TaNbC2 (P4/mmm), on the lattice of TaNbN2
functional: GGA-PBE
mean Fermi velocity: 8.786 10⁵ m/s

BiAsSe2Te (No. 160), on the lattice of BiSbSe2Te
functional: LDA
remark: without LO-TO splitting
top optical phonon: 184 cm-1